{"formula": "AbA BcB AbA BcB AbA polytype of 5-layer MoS2", "case": "stacking notation starts at the bottom, capitals mark anions", "xc": "HSE06 on r2SCAN+rVV10 geometries", "remark": "not checked against measurements", "ΔV (electrostatic potential averaged over atomic sites, layer 2 − layer 1, counted from the bottom) [mV]": -42.0, "ΔV (electrostatic potential averaged over atomic sites, layer 3 − layer 2, counted from the bottom) [mV]": 49.7, "ΔV (electrostatic potential averaged over atomic sites, layer 4 − layer 3, counted from the bottom) [mV]": -49.7, "ΔV (electrostatic potential averaged over atomic sites, layer 5 − layer 4, counted from the bottom) [mV]": 42.0}
{"formula": "a 4-layer stack of BN in Ab Ca Ac Cb stacking", "case": "sites lettered from the bottom, anions in capitals", "xc": "DFT (LDA)", "remark": "not checked against measurements", "ΔV (electrostatic potential averaged over atomic sites, layer 2 − layer 1, counted from the bottom) [mV]": -129.0, "ΔV (electrostatic potential averaged over atomic sites, layer 3 − layer 2, counted from the bottom) [mV]": 0.0, "ΔV (electrostatic potential averaged over atomic sites, layer 4 − layer 3, counted from the bottom) [mV]": 129.0}